- MnFe2Ni2 (0001) surface (R-3m, no. 166), 4.0 Å slab: HSE06 (remark: doubtful: the cells may be in different spin or electronic states, so their differences needn't come from the stated change) density of states within about 0.2 eV of the Fermi level 0.322 states/eV per atom, spin polarisation near the Fermi level -0.24 %
- CaMg3CuSe5 (Imm2, no. 44): LDA density of states within about 0.4 eV of the Fermi level 0.373 states/eV per atom
- La2AuIn8 (P4/mmm, no. 123), Pd-for-Au substitution (Pd(Au)), 1-in-4 replacement: PBEsol substitution energy -0.78 eV
- Ge8SSe5Te2 (Pm, no. 6), Bi-for-Te substitution (Bi(Te)) (site 2 of 2), 1-in-4 replacement: r2SCAN+rVV10 lattice constant a 9.016 Å, lattice constant b 3.876 Å, lattice constant c 12.01 Å, mean distance from the doped site to its 3 nearest neighbours 2.781 Å, change in volume per atom -0.682 %